Simulation summary

B2CaInO6 [R-3, no. 148] by r2SCAN meta-GGA → electric field gradient (EFG) Vzz at oxygen nuclei 4.44 ×10²¹ V/m², ηQ(O) 0.80, magnitude of CQ(O) 2.75 MHz, highest pure quadrupole resonance frequency of oxygen 0.752 MHz
Ba4ScNb3O12 [Im-3m] by r2SCAN meta-GGA → avg. Bader charge (Ba) 1.57 e, avg. Bader charge (Sc) 2.05 e, avg. Bader charge (Nb) 2.61 e, avg. Bader charge (O) -1.35 e
Pd4V3 [P6/mmm, no. 191] by r2SCAN meta-GGA → Fermi-level DOS projected onto V 3d orbitals (per eV per V atom) 1.20, Fermi-level DOS projected onto Pd 4d orbitals (per eV per Pd atom) 0.44
CrS4Se2W2 [R3m, no. 160] by r²SCAN+rVV10 → bulk modulus B 53 GPa
Au7Ba2Pd [P-4m2, no. 115] by r2SCAN meta-GGA → electric field gradient (EFG) Vzz at barium nuclei 2.64 ×10²¹ V/m², ηQ(Ba) 0.33, magnitude of CQ(Ba) 15.0 MHz, highest pure quadrupole resonance frequency of barium 7.66 MHz, electric field gradient (EFG) Vzz at palladium nuclei 3.36 ×10²¹ V/m², ηQ(Pd) 0.00
Cr2S4V [Cm, no. 8] by r2SCAN meta-GGA → electron effective mass 1.30 m0
In2NZr6 [Fm-3m, no. 225] by r2SCAN meta-GGA → d ln μ/d ln V of the magnetic moment μ 0.25, bulk modulus under hydrostatic loading 120 GPa
C15H15ClN4O4 [P-1] by r²SCAN+rVV10 → effective mass of holes at 25° to the a-axis 14 m0, hole effective mass along a direction 16° from [10−1] 18 m0
FeNNi2Pt [P4/mmm, no. 123] by r2SCAN meta-GGA → unsigned on-site spin magnetic moment (Fe, w/ SOC) 2.84 μB, unsigned on-site spin magnetic moment (Ni, w/ SOC) 0.45 μB, unsigned on-site spin magnetic moment (Pt, w/ SOC) 0.39 μB, net spin magnetic moment including spin–orbit interaction 4.27 μB per formula unit
Bi2S5Tl4 [Pnma, no. 62] by r²SCAN shifted to the HSE06 gap+SOC → long-wavelength index of refraction 3.70, optical permittivity ε_opt 13.7, n(589 nm) 4.38, optical birefringence (λ → ∞) 0.062, optical birefringence at 589 nm 0.267, E_onset (direct absorption, α = 1/μm) 1.19 eV
Pt4Ag [I4/mmm] by r2SCAN meta-GGA → (ρλ)_max (worst transport axis) 12.9 ×10⁻¹⁶ Ω m², spin polarization of the current 12 %
La3Au4Si4 [Immm] by r2SCAN meta-GGA → bare Drude plasma energy 2.59 eV, lowest of the three principal unscreened plasma energies 1.81 eV, lowest bulk plasmon energy 13.62 eV, solar absorptance αs (opaque) 47 %, luminous transmittance T_lum for a 10 nm thin film 22 %, width of the energy range where the principal components of Re ε differ in sign 0.00 eV